Calculated properties

crystal, symmetry, case, theory, intraband plasma energy ħω_p [eV]
RbZr3C2O2, "P3m1, trigonal", "wavelength: 633, thickness: 10", "PBEsol, from the optical spectrum", 3.68
YScSe2, "P63/mmc, hexagonal", -, "r²SCAN, from the optical spectrum", 3.20
NbC, "P63/mmc, hexagonal", -, "r²SCAN, from the optical spectrum", 4.81
MgRhH, P4/mmm, -, "r²SCAN+rVV10, from the optical spectrum", 4.16